Simulation summary

[r2SCAN+rVV10] antimony-tellurium glass (57 at.% Sb and 43 at.% Te) (remark: a learned potential made the glass): density = 5.996 g/cm³, Young's modulus = 24.1 GPa, average CN = 2.81, average bond length = 2.907 Å, per-atom formation energy = 0.0440 eV atom⁻¹
[r2SCAN+rVV10] Al-Hf-Y-O glass (cation ratio Al:Hf:Y = 40:38:22) (remark: a learned potential made the glass): density = 6.415 g/cm³, Young's modulus = 146 GPa, mean number of nearest neighbours around a cation = 5.78, average bond length = 2.070 Å, per-atom formation energy = -3.58 eV atom⁻¹
[r2SCAN+rVV10] amorphous Si61Ba39 oxide (remark: a learned potential made the glass): density = 3.832 g/cm³, Young's modulus = 49.8 GPa, mean number of nearest neighbours around a cation = 5.32, average bond length = 2.265 Å, per-atom formation energy = -3.15 eV atom⁻¹
[r2SCAN] glassy iron-tantalum-tungsten-boron (68 at.% Fe, 5 at.% Ta, 5 at.% W and 22 at.% B) (remark: a learned potential made the glass): density = 8.928 g/cm³, average CN = 12.1, average bond length = 2.492 Å, per-atom formation energy = 0.0379 eV atom⁻¹
[r2SCAN+rVV10] Hf20.8La11.2Al8O39N21 glass (remark: a learned potential made the glass): density = 7.595 g/cm³, Young's modulus = 121 GPa, mean number of nearest neighbours around a cation = 5.65, average bond length = 2.212 Å, per-atom formation energy = -2.89 eV atom⁻¹
[r2SCAN+rVV10] Al34.4La8.1O45.5N12.1 glass (remark: a learned potential made the glass): density = 3.941 g/cm³, Young's modulus = 135 GPa, mean number of nearest neighbours around a cation = 4.70, average bond length = 2.016 Å, per-atom formation energy = -2.89 eV atom⁻¹
[r2SCAN+rVV10] ITZO glass (Zn:In:Sn = 62:21:17) (remark: a learned potential made the glass): density = 6.159 g/cm³, Young's modulus = 107 GPa, mean number of nearest neighbours around a cation = 4.80, average bond length = 2.045 Å, per-atom formation energy = -1.65 eV atom⁻¹
[r2SCAN+rVV10] amorphous Ta77Ti17Nb6 oxide (remark: a learned potential made the glass): density = 6.750 g/cm³, Young's modulus = 87.5 GPa, mean number of nearest neighbours around a cation = 5.56, average bond length = 1.942 Å, per-atom formation energy = -3.05 eV atom⁻¹